Simulation summary

Nb3SeI3Cl4 (space group P3m1)
functional: r2SCAN+rVV10
theoretical Eg (direct): 1.00 eV
theoretical band gap in the presence of spin-orbit coupling: 0.92 eV

Na2CeCl5 (space group #63)
functional: HSE06
theoretical Eg (direct): 4.74 eV

Cs2CdH4 (space group #62)
functional: HSE06
theoretical Eg (direct): 4.81 eV
theoretical band gap in the presence of spin-orbit coupling: 4.77 eV

PbTiO3 (space group R-3)
functional: HSE06
theoretical Eg (direct): 3.78 eV
theoretical band gap in the presence of spin-orbit coupling: 3.06 eV
theoretical smallest same-k valence-to-conduction gap with SOC: 3.47 eV

RbAuH2 (space group #140)
functional: r²SCAN
theoretical Eg (direct): 2.75 eV
theoretical band gap in the presence of spin-orbit coupling: 1.69 eV

(SCl3)(ICl4) (space group #14)
functional: r2SCAN+rVV10
theoretical Eg (direct): 2.06 eV
theoretical band gap in the presence of spin-orbit coupling: 2.02 eV

KScGeSe3 (space group #11)
functional: r2SCAN+rVV10
theoretical Eg (direct): 1.27 eV

C15H11BF2N2 (space group #15)
functional: HSE06
theoretical Eg (direct): 2.33 eV
theoretical band gap in the presence of spin-orbit coupling: 2.33 eV